Simulation summary

Compound & Space group & System & Theory & Remark & Hole conductivity effective mass (directional harmonic mean) [mₑ] & experiment \\
\hline
HfSn₃O₈ & No. 21 & on the lattice of HfTi3O8 & mBJ & - & 2.507 & - \\
AlBN₂ & No. 59 & - & rev-vdW-DF2 & doubtful & 1.039 & - \\
zirconium titanate & No. 31 & - & DFT-LDA & doubtful & 4.359 & - \\
TiO2 & Pca21 & on the lattice of HfO2 & rev-vdW-DF2 & - & 1.278 & unstrained TiO2 (anatase, I41/amd): hole mass = 0.8 m_e (298 K) \\
B1 rubidium fluoride & - & -3% biaxial strain in the (110) plane, other dimensions held & PBE+D4 & doubtful & 2.668 & - \\
zinc pyroarsenate & No. 12 & -2% biaxial strain in the (010) plane & GGA-PBEsol & doubtful & 1.876 & - \\
PbGe₂Te₂Se & No. 1 & - & GGA-PBEsol & doubtful & 0.204 & - \\
SbBN₂ & No. 164 & +4.5% uniaxial strain along [0001] & DFT-LDA & - & 0.560 & - \\